According to DFT-PBE, Ba3SrCuO5 (Cmcm) (compare: mixture) has an equilibrium volume V0 (GGA-PBE) of 19.00 Å3/atom, a GGA-PBE formation energy E_form of -2.189 eV per atom and a max. atomic moment μ_max (PBE) of 0.00 Bohr magnetons.
According to DFT (r2SCAN), GdZnSi (I41md, tetragonal) has an incompressibility of 91 GPa.
At the r2SCAN+rVV10 level, C7P2O3 (P3, trigonal) shows an E_f of -0.65 eV per atom.
According to r2SCAN+U+rVV10, MgMnF4 (Pnc2, orthorhombic) has a largest local moment of 4.20 Bohr magnetons, a μ_0M_s of 0.00 T and an energy by which FM order is favored over the best competing order of -9 meV per magnetic atom.
At the DFT (r2SCAN) level, LuRhS3 (Pnma, orthorhombic) shows an incompressibility of 104 GPa.
According to r2SCAN+D4, CNSeI (P21, monoclinic) has an E_f of 0.48 eV per atom.
According to hybrid DFT (HSE06), Be2CrO4H (P-3m1, trigonal) has a calculated Eg^dir of 5.33 eV.
At the DFT (r2SCAN) level, BaRhAsH (P4/nmm, tetragonal) (remark: the magnetic order is undecided) shows a magnetization M of 0.10 μB per atom.